First-principles data

Task: estimate the r2SCAN+U result for a Cu₂MnSnO₄(010) slab (space group P2/m) (remark: may be polar).
Answer: surface energy σ 0.85 J/m2

Q: What does r2SCAN+rVV10 give for the (10-11) surface of MgGeTe2 (space group R-3m)?
A: The surface energy σ is 0.46 J/m2.

Q: What does DFT (r2SCAN) give for a FeCo₂Ni(001) slab (space group P4/mmm)?
A: The surface energy σ is 2.57 J/m2.

Q: What does r2SCAN+rVV10 give for a KAu(210) slab (space group Fm3̄m)?
A: The surface energy σ is 0.29 J/m2.

Q: What does DFT (r2SCAN) give for the (010) surface of DyGa (space group Cmcm)?
A: The surface energy σ is 0.86 J/m2.

Task: estimate the DFT (r2SCAN) result for a Li₂MgTa₂Nb₂O₈(001) slab (space group P2/m).
Answer: surface energy σ 1.13 J/m2

Task: estimate the DFT (r2SCAN) result for a L12 Ni₃Cu(110) slab.
Answer: surface energy σ 2.33 J/m2

Task: estimate the DFT (r2SCAN) result for a ReOs₃(0001) slab (space group P6₃/mmc).
Answer: surface energy σ 3.20 J/m2

Measurements on SiO2 (phase not stated) find a mean surface energy of 0.307 J/m² (silica).
Q: What does DFT (r2SCAN) give for the (101) surface of keatite (SiO2) (space group P43212)?
A: The surface energy σ is 1.70 J/m2.

Q: What does r2SCAN+rVV10 give for a Lu₄Zr₃O₁₂(201̄) slab (space group P1̄)?
A: The surface energy σ is 1.45 J/m2.

Task: estimate the r2SCAN+U result for the (101) surface of LiFe2CrRh2O8 (space group P43212).
Answer: surface energy σ 1.73 J/m2

Task: estimate the DFT (r2SCAN) result for the (211) surface of Li2Ti3Pd2CuIn3 (space group I-4m2) (remark: may be polar).
Answer: surface energy σ 1.62 J/m2